DFT results

crystal & space group & case & functional & distance from Hg to its farthest first-shell neighbor [Å] & strain perpendicular to the (100) plane [%] \\
\hline
Cd$_{4}$HgTe$_{2}$Se$_{3}$ & Cm & +1.5% biaxial strain in the (100) plane & r2SCAN & 2.728 & -1.382 \\